Calculations on Na3Zn2NiF9 in P-3m1 with r2SCAN+U shifted to the HSE06 gap yield a n∞ of 1.44, an electronic part of the relative permittivity (εel) of 2.07, an index of refraction at 589 nm of 1.45, a long-wavelength birefringence of 0.001, an optical anisotropy Δn (589 nm) of 0.001 and an Abbe coefficient of 70.

With r2SCAN+rVV10 shifted to the HSE06 gap, we obtain for NaLiTe in Pnma a n∞ of 2.26, an electronic part of the relative permittivity (εel) of 5.09, an index of refraction at 589 nm of 2.40, a long-wavelength birefringence of 0.010, an optical anisotropy Δn (589 nm) of 0.019 and an Abbe coefficient of 11.